Simulation summary

* InGaZnO4 with an amorphous structure, Ga atom (bonded to 4 O; 3.22 Å from the defect) at interstitial H (charge -1; as a hydroxyl; nearest metals Ga at 2.4 Å, Ga at 2.5 Å, Zn at 2.8 Å, Ga at 2.9 Å and Ga at 3.1 Å): HSE06 on r²SCAN geometries (remark: such values missed their lab check; a learned potential made the glass; metals trap two of the electrons, and in HSE06 such forms are almost never as stable as charge +1) nuclear quadrupole coupling constant C_Q of ⁷¹Ga 11.0 MHz
* Ga2O3 with an amorphous structure, Ga atom (bonded to 5 O; 3.96 Å from the defect) at an O vacancy (charge 0; the missing O was bonded to 3 Ga; nearest metals Ga at 1.4 Å, Ga at 1.5 Å, Ga at 2.3 Å, Ga at 3.2 Å and Ga at 3.6 Å): LAK on r²SCAN geometries (remark: such values missed their lab check; a learned potential made the glass) nuclear quadrupole coupling constant C_Q of ⁷¹Ga 26.2 MHz
* amorphous In-Ga oxide (In:Ga = 1:1), Ga atom (bonded to 4 O at 1.82 to 1.89 Å) (the lower in coupling of 2 such), defect-free, quenched sample 1: r²SCAN with semicore states (remark: such values missed their lab check; a learned potential made the glass) nuclear quadrupole coupling constant C_Q of ⁷¹Ga -14.6 MHz